First-principles data

[CCSD(T)//ωB97X-D3(BJ)] splitting of GaBr(g) into atomic gallium and atomic bromine (remark: not checked against measurements): bond strength (BDE, 0 K) = 4.11 eV
[HSE06 ΔSCF on r2SCAN+rVV10 geometries] clean (10-10)-oriented GaN surface, O atom (in CH3O; bonded to C, and to Ga of the surface) of reacted MeOH (split into CH3O (on Ga) and H (on N)), adsorbed at an areal density of 1.01/nm² (remark: its lab check passed, but had no case like this; other products may be lower): O 1s core-level binding energy (CLBE, from the surface's pre-adsorption vacuum level, aligned to one measured peak) = 535.29 eV
[LAK on r2SCAN geometries] amorphous InGaZnO4 cooled from the melt at 3 K/ps, Ga atom (bonded to 4 O; 3.51 Å from the defect) at an O vacancy (charge 0; the missing O was bonded to 2 In and 1 Zn; nearest metals In at 1.8 Å, In at 1.9 Å, Zn at 2.0 Å, Ga at 3.0 Å and Zn at 3.4 Å) (remark: such values missed their lab check; a learned potential made the glass): ⁷¹Ga quadrupole coupling C_Q (eQV_zz/h) = -23.9 MHz
[DFT (r2SCAN)] random zinc-blende Cd0.75Zn0.25Te alloy: a = 6.444 Å, average cadmium-tellurium bond length = 2.833 Å, average tellurium-zinc bond length = 2.672 Å
[r2SCAN+rVV10] freestanding (010)-oriented Hf0.5Zr0.5O2 thin film 6 cation layers thick, cut from the ferroelectric orthorhombic Pca2_1 phase, polar axis along c, alternating Hf and Zr planes, 1 NH3 adsorbed per 27 Å² surface cell on each side (remark: not checked against measurements): mean metal–ligand bond distance ⟨d⟩ in metal layer 1 numbered from the surface and averaged over the two faces = 2.115 Å, mean metal–ligand bond distance ⟨d⟩ in metal layer 2 numbered from the surface and averaged over the two faces = 2.137 Å, mean metal–ligand bond distance ⟨d⟩ in metal layer 3 numbered from the surface and averaged over the two faces = 2.144 Å
[rev-vdW-DF2] the reaction CH2OH* → CH2* + OH* on Si-terminated TaSi2(10-12) (remark: not checked against measurements; the surface itself rearranges): surface reaction energy ΔE, each adsorbate in its own cell = -1.20 eV
[rev-vdW-DF2//r2SCAN+rVV10] clean TiN (100) facet, reaction [C6H13S]* + MoO2Cl2 → Cl* + [C6H13S]MoO2Cl at a full inhibitor layer of hexanethiol (bound by HexSH → C6H13S* + ½ H2; 5.6 per nm²), less one molecule per cell,, 1.78 nm² supercell (remark: not checked against measurements; its electronic state is in doubt): ΔE_rxn (separated reactants → adsorbed products) = -0.58 eV
[r2SCAN+rVV10] α-cristobalite SiO2(101) with 4.9 single Si-OH groups per nm², reaction Ta-O-H* + Hf(NMe2)4 → Ta-O-Hf(NMe2)3* + HNMe2 (next cycle's ligand exchange; following O-H* + TaCl5 → O-TaCl4* + HCl and then O-TaCl4* + H2O → O-TaCl3(OH)* + HCl and then O-TaCl3(OH)* + H2O → O-TaCl2(OH)2* + HCl and then O-TaCl2(OH)2* + H2O → O-TaCl(OH)3* + HCl and then O-TaCl(OH)3* + H2O → O-Ta(OH)4* + HCl; the grafted Ta is bonded to one O and one OH of the surface), 1.63 nm² surface cell: Hf-O bond length of the newly formed bond in the product = 2.02 Å
[r2SCAN+rVV10] free-standing (101)-oriented film of polar orthorhombic HfO2 (Pmn21, 8 cation layers thick), Miller indices based on a 3.4 × 5.1 × 3.8 Å unit cell, unpassivated, surfaces named according to the polarization before relaxation (remark: this method missed its lab check; the film left that phase as it relaxed, and what it became depends on the search): relative change in interlayer spacing from the bulk value for cation layers 1 and 2 (layer 1 at the positive face of the polarisation) = 7.3 %, relative change in interlayer spacing from the bulk value for cation layers 2 and 3 (layer 1 at the positive face of the polarisation) = 3.6 %, relative change in interlayer spacing from the bulk value for cation layers 3 and 4 (layer 1 at the positive face of the polarisation) = 4.1 %, relative change in interlayer spacing from the bulk value for cation layers 4 and 5 (layer 1 at the positive face of the polarisation) = 3.9 %, relative change in interlayer spacing from the bulk value for cation layers 5 and 6 (layer 1 at the positive face of the polarisation) = 2.5 %, relative change in interlayer spacing from the bulk value for cation layers 6 and 7 (layer 1 at the positive face of the polarisation) = 1.5 %
[ωB97M-V//ωB97X-D3(BJ)] gaseous MoS, name: molybdenum monosulfide (remark: spin-contaminated): S 3p contribution to the orbital from which the electron is removed in vertical ionisation = 56 %, Mo 4d contribution to the orbital from which the electron is removed in vertical ionisation = 38 %, proportion of the orbital vacated on vertical ionisation lying outside the occupied shells of the free atoms = 6 %, r_rms of the orbital vacated on vertical ionisation = 1.8 Å
[LAK + Boltzmann transport with a constant mean free path] YNiGe [Pnma], r2SCAN structure, axes b < a < c (remark: the same calculation in r2SCAN missed its lab check): apparent carrier concentration from the magnitude of the mean Hall coefficient at 295 K = 2.49 ×10²² cm⁻³, Hall mobility at 295 K normalized to a 1 nm mean free path = 1.55 cm²/(V s)
[r2SCAN+rVV10] anatase TiO2 with 1 Ca for Ti and 1 O vacancy in 12 formula units, lowest arrangement found, stress-free, space group Cm, the ideal anatase cell's axes a ≤ b (remark: not checked against measurements; includes local shifts around the defects): avg. Ti polar shift ∥ a = 0.011 Å, mean Ti polar displacement along the b axis = 0.000 Å, average polar displacement of Ti along c = 0.009 Å, ionic polarisation (point-charge model, formal valences) = 1.8 μC cm⁻²
[DFT (r2SCAN)] Al in place of Si in the a-SiO2 stack between W(110) electrodes, with an added 1.8 O/nm², in the a-SiO2 dielectric, 3.0 Å from the terminating plane of the electrode at interface 1, first shell of 4 O, density per area 8.8×10¹³ cm⁻² (remark: one site in one model; includes another atom's leaving its site): electrons donated by the defect to the electrode (Bader) = -0.50, shortest bond length of the Al atom, to O = 1.72 Å, net Bader charge of the Al atom = 2.59 e
[r2SCAN on r2SCAN+rVV10 geometries] clean (0001) surface of β-Si3N4, Cl atom (bonded to Zr, and to Si of the surface; one of 3 alike) of intact adsorbed ZrCl4, adsorbed at an areal density of 0.67/nm² (remark: the surface is metastable, as it has a lower form): atoms-in-molecules (AIM) charge on Cl in the ground state = -0.73 e, Bader charge of Cl with the core hole (hole charge included) = -0.02 e, core-hole-induced increase in the adsorbate's Bader electron count (overestimates CT) = 0.26
[r2SCAN-D4//ωB97X-D3(BJ)] dissociative electron capture by gaseous AsO2(OH) to form the AsO2⁻ anion and neutral OH (remark: not checked against measurements): thermodynamic threshold energy at 0 K = -0.30 eV
[r2SCAN+rVV10//rev-vdW-DF2] reaction Ru(EtCp)2* → Ru(cyclo[C(CHCH3)CHCHCHCH])(EtCp)* + H* on Ru(0001) precovered with 0.6 (EtCp) per nm², surface cell area 1.59 nm² (remark: the same calculation in rev-vdW-DF2 missed its lab check on clean surfaces' barriers): activation energy (E_a) relative to the adsorbed reactant state = 0.44 eV, E_TS(covered) − E_TS(clean), both relative to the gas phase = 0.32 eV
[hybrid DFT (HSE06)] 4H-silicon carbide, Mg_Si–V_C center, 4H polytype, charge -1, spin 1/2, on the hexagonal site of C and the quasi-cubic site of Si, about Cs symmetry, nucleus: Si with 4 C at 1.88 to 1.89 Å, 6.26 Å from the atom with the most spin, mean of 2 alike: site spin magnetisation (Voronoi-cell integration) = 0.010 electrons, atomic s spin population ρ_s (PAW sphere) = 0.002 electrons, N_p↑ − N_p↓ in the atom's PAW sphere = 0.003 electrons, d-projected spin magnetization within the atom's PAW sphere = 0.002 electrons
[CCSD(T)//ωB97X-D3(BJ)] unimolecular decomposition of CHF2CF2CH2F(g) to CHF2CF2CHF(g) and H(g), parent molecule: 1,1,2,2,3-pentafluoropropane (remark: not checked against measurements): bond strength (BDE, 0 K) = 4.33 eV
[DFT (r2SCAN)] zincblende indium arsenide [F-43m, No. 216], Sn_In, in the q = +1 charge state: Sn displacement from the ideal lattice site = 0.00 Å
[rev-vdW-DF2] bare (110)-oriented molybdenum surface, ordered monolayer of the carboxylic acid C7H6O2 (R-COOH → RCOO* + ½ H2, R = phenyl), grafting density 4.09 molecules/nm², 2 per simulation cell (remark: this kind of calculation missed its lab check; such tilts were far too large; a carboxylate has bent over, and binds through its carbon too): mean tilt angle θ of the tails relative to the surface normal = 28 degrees
[PW6B95-D3(BJ)//ωB97X-D3(BJ)] product-side complex along the gas-phase abstraction path from MoO2Cl2 + CH3 to MoO2Cl + CH3Cl, 2S+1 = 2 (remark: not checked against measurements): enthalpy relative to the separated reactants at 298 K = -5.0 kJ/mol
[harmonic transition-state theory on r2SCAN+rVV10//rev-vdW-DF2] *AlH3Cl → *AlH2Cl + *H over W(110) (remark: the same calculation in rev-vdW-DF2 missed its lab check on barriers): log₁₀ of the forward rate constant k_f (s⁻¹) at 200 °C = 13.0, log₁₀ of the forward rate constant k_f (s⁻¹) at 300 °C = 13.0, log₁₀ of the forward rate constant k_f (s⁻¹) at 400 °C = 13.0, log10 of the reverse rate constant in s⁻¹ at 300 °C, per site at unit coverages = 10.0
[rev-vdW-DF2 on r2SCAN+rVV10 geometries] single Pd atom on freestanding graphene with an alternating N/O-substituted divacancy of 4 rim atoms (remark: not checked against measurements; may not be converged; a trap on the path costs more to leave; leaving the opening costs more): penetration barrier through the sheet from the landing site = 0.23 eV
[DFT (PBEsol)] rhombohedral MoAl5 [R-3c, No. 167], chemical (antisite) disorder, long-range order parameter S = -0.01, with 1 fully ordered and 0 fully disordered (remark: a cell changed shape, which a film might not allow): root mean square deviation (RMSD) of atomic positions from the lattice sites = 0.15 Å, largest principal strain against the perfect crystal at equal volume (in any cell, uncertain by up to 2 points) = 4.8 %